{"formula": "MgHgSe2", "sg": "P21/m", "xc": "r²SCAN+rVV10", "mean Bader atomic volume of magnesium [Å³]": 6.2, "mean Bader atomic volume of mercury [Å³]": 25.6, "mean Bader atomic volume of selenium [Å³]": 32.6}
{"formula": "orthorhombic La2Zn5Ga3", "sg": "Ibam", "xc": "DFT-r2SCAN", "ε_2^inter(0.5 eV)": 53, "ε_2^inter(0.75 eV)": 28, "ε_2^inter(1 eV)": 22, "ε_2^inter(1.25 eV)": 25, "ε_2^inter(1.5 eV)": 21, "ε_2^inter(2 eV)": 23}